DFT results

compound	symmetry	case	theory	substitutional energy [eV]
Al$_3$InAs$_2$Sb$_2$	Cm, No. 8	In-site Hg, 1/4 substitution	DFT (PBEsol)	0.9